DFT results

[HSE06] Cs2MnZrS4 in Fddd: calculated band gap = 2.81 eV
[r2SCAN] Sr5Ru2N7 in P-1: elastic constant (C11) = 136 GPa, elastic constant (C12) = 53.3 GPa, elastic constant (C13) = 50.5 GPa, elastic constant (C22) = 132 GPa, elastic constant (C23) = 48.5 GPa, elastic constant (C33) = 129 GPa
[r2SCAN] MoFeNi6 in P4/mmm (remark: metallic, and in good metals electrons carry most of the heat): bulk over shear modulus = 2.37, longitudinal sound speed = 6.19 km/s, transverse sound speed = 3.22 km/s, mean sound speed = 3.60 km/s, Debye temperature = 478 K, minimum lattice thermal conductivity = 1.4 W/(m K)
[r2SCAN] MoCrRh2 in I4/mmm: resistivity times mean free path along worst axis = 11.6 ×10⁻¹⁶ Ω m²
[r2SCAN+rVV10] KOsP in P4/nmm: magnetisation = 0.018 T, spin polarisation at Fermi level = 31 %
[r2SCAN] CaNi4B in P6/mmm: unscreened plasma energy of free electrons = 3.19 eV, least unscreened plasma energy over polarisations = 3.12 eV, lowest plasmon = 13.28 eV, plasmonic quality −ε1/ε2 at 633 nm = 0.28, sunlight absorbed by an opaque piece = 40 %, daylight through a 10 nm film = 26 %
[HSE06] AgCr2Se4 in Fd-3m: calculated band gap = 0.00 eV
[r2SCAN+U] CsUBr6 (cesium hexabromouranate(V)) in R-3m: energy above hull = 0.0 meV/atom, density = 4.46 g/cm³
[r2SCAN with spin–orbit coupling] Sr2Al2SiO7 in P2_1: r2SCAN gap with the coupling = 4.95 eV; vs measured: Sr2Al2SiO7 (tetragonal, P-421m): optical gap 5.72 eV (powder, host absorption edge, undoped, diffuse reflectance)
[HSE06] Ag2V2O7 in C2/c: calculated least direct gap = 2.06 eV
[r2SCAN+rVV10] MgIn4SnSe8 in R3m: electrons per atom (filled shells, Se 4p) = 4.6, band centre from the Fermi level (filled shells, Se 4p) = -3.47 eV
[r2SCAN+rVV10] C7H6MnN4O2 in P2_1/c: hole mass (at 6° from the normal to the bc plane) = 1.4 m_e, hole mass (at 6° from c) = 8.4 m_e, hole mass (along b) = 25 m_e